{"compound": "clean copper (111) surface", "system": "reaction [Cl]* + Ru(EtCp)2 → EtCp* + [Cl]Ru(EtCp) (Ru(EtCp)2 = bis(ethylcyclopentadienyl)ruthenium) at a full inhibitor layer of trichloro(propyl)silane (bound by Si(nPr)Cl3 → SiC3H7Cl2* + Cl*; 2.0 per nm²), less one molecule per cell,, A = 1.48 nm², P = 10 Pa", "method": "transition-state theory on r2SCAN+rVV10", "remark": "not checked against measurements; a lower path may exist; from a constrained structure, not a true saddle; the products lie above the transition state; with estimated vibrations", "lg(r_net / s⁻¹) per site, competing pathways excluded, T = 150 °C": -19.1, "lg(r_net / s⁻¹) per site, competing pathways excluded, T = 250 °C": -14.8, "lg(r_net / s⁻¹) per site, competing pathways excluded, T = 350 °C": -12.1}
{"compound": "free-standing ZrO2 slab (parent phase: polar orthorhombic Pca21, orientation: (111), cation layers: 5)", "system": "polar axis along c, 4 HF adsorbed on each surface per 46 Å² cell", "method": "r2SCAN+rVV10", "remark": "not checked against measurements", "relative polar displacement (film center/bulk, along P_bulk) [%]": 75, "mid-film cation–anion polar displacement (in-plane magnitude) [Å]": 0.221, "polar cation shift u⊥ w.r.t. anions (film center, toward the + face) [Å]": 0.065}